First-principles data

crystal, space group, theory, result
Rb2La2PuO6, C2/m, r²SCAN+U, average QTAIM charge of Rb 0.84 e; average QTAIM charge of La 2.07 e; average QTAIM charge of Pu 2.36 e; average QTAIM charge of O -1.36 e
GaIn2As3, "I-4m2, tetragonal", r²SCAN+rVV10, average QTAIM charge of In 0.83 e; average QTAIM charge of Ga 0.77 e; average QTAIM charge of As -0.81 e
PtAgAsS2, "Cmc21, orthorhombic", r2SCAN, average QTAIM charge of Ag 0.44 e; average QTAIM charge of Pt 0.08 e; average QTAIM charge of As 0.56 e; average QTAIM charge of S -0.54 e
RuTaZr2, "Imm2, orthorhombic", r2SCAN, average QTAIM charge of Zr 1.06 e; average QTAIM charge of Ta -0.33 e; average QTAIM charge of Ru -1.79 e
Rh8MgLa3, "R3m, rhombohedral", r2SCAN, average QTAIM charge of La 1.39 e; average QTAIM charge of Mg 1.58 e; average QTAIM charge of Rh -0.72 e
NiNa4I6F, "Cm, monoclinic", r²SCAN+U+rVV10, average QTAIM charge of Na 0.88 e; average QTAIM charge of Ni 0.80 e; average QTAIM charge of I -0.57 e; average QTAIM charge of F -0.91 e
Cd4Pt, "Im-3m, cubic", r2SCAN, average QTAIM charge of Pt -1.04 e; average QTAIM charge of Cd 0.26 e
ZrErSb, "I4/mmm, tetragonal", r2SCAN, average QTAIM charge of Er 1.40 e; average QTAIM charge of Zr 0.57 e; average QTAIM charge of Sb -1.97 e
LaNiGa2, R-3m, r2SCAN, average QTAIM charge of La 1.41 e; average QTAIM charge of Ni -0.64 e; average QTAIM charge of Ga -0.38 e
Ni6GeAs, "P4/mmm, tetragonal", r2SCAN, average QTAIM charge of Ni -0.01 e; average QTAIM charge of Ge 0.21 e; average QTAIM charge of As -0.16 e
YCu2GeSi, I4mm, r2SCAN, average QTAIM charge of Y 1.71 e; average QTAIM charge of Cu -0.25 e; average QTAIM charge of Ge -0.81 e; average QTAIM charge of Si -0.39 e
Ru2ScSi, "Cmcm, orthorhombic", r2SCAN, average QTAIM charge of Sc 1.57 e; average QTAIM charge of Ru -1.00 e; average QTAIM charge of Si 0.42 e
CsNaZnI4, P21/m, r²SCAN+rVV10, average QTAIM charge of Cs 0.83 e; average QTAIM charge of Na 0.88 e; average QTAIM charge of Zn 0.80 e; average QTAIM charge of I -0.63 e
Hf7B6CN2, "Cmmm, orthorhombic", r2SCAN, average QTAIM charge of Hf 1.75 e; average QTAIM charge of B -1.02 e; average QTAIM charge of C -2.16 e; average QTAIM charge of N -1.99 e
C12H12CuN2O7S, "P-1, triclinic", r²SCAN+rVV10, average QTAIM charge of N -1.35 e; average QTAIM charge of H 0.30 e; average QTAIM charge of Cu 1.27 e; average QTAIM charge of C 0.30 e; average QTAIM charge of O -1.30 e; average QTAIM charge of S 3.38 e
SrAt2·2H2O, "C2/c, monoclinic", r2SCAN, average QTAIM charge of Sr 1.65 e; average QTAIM charge of O -1.28 e; average QTAIM charge of H 0.59 e; average QTAIM charge of At -0.73 e
AlCsP2TeS6, "C2, monoclinic", r²SCAN+rVV10, average QTAIM charge of Cs 0.85 e; average QTAIM charge of Al 2.36 e; average QTAIM charge of P 1.19 e; average QTAIM charge of Te 0.19 e; average QTAIM charge of S -0.96 e
Pt5MgScSi2, "P4/mmm, tetragonal", r2SCAN, average QTAIM charge of Sc 1.74 e; average QTAIM charge of Mg 1.66 e; average QTAIM charge of Pt -1.08 e; average QTAIM charge of Si 0.99 e
GaPt6Ba2Ge, "R-3m, rhombohedral", r2SCAN, average QTAIM charge of Ba 1.38 e; average QTAIM charge of Pt -0.66 e; average QTAIM charge of Ga 0.68 e; average QTAIM charge of Ge 0.51 e
RuRhTe4, "P21/c, monoclinic", r2SCAN, average QTAIM charge of Rh -0.18 e; average QTAIM charge of Ru -0.06 e; average QTAIM charge of Te 0.06 e
MgSiSe3, P21/c, r²SCAN+rVV10, average QTAIM charge of Mg 1.67 e; average QTAIM charge of Si 2.20 e; average QTAIM charge of Se -1.29 e
Er2B2O5Cl2, "Pbam, orthorhombic", r2SCAN, average QTAIM charge of Er 2.25 e; average QTAIM charge of B 2.42 e; average QTAIM charge of O -1.57 e; average QTAIM charge of Cl -0.75 e
Zn3Co4Ti, "I4/mmm, tetragonal", r2SCAN, average QTAIM charge of Ti 1.35 e; average QTAIM charge of Co -0.37 e; average QTAIM charge of Zn 0.04 e
SnMnZnO4, "Imma, orthorhombic", r²SCAN+U, average QTAIM charge of Zn 1.34 e; average QTAIM charge of Mn 1.52 e; average QTAIM charge of Sn 2.50 e; average QTAIM charge of O -1.34 e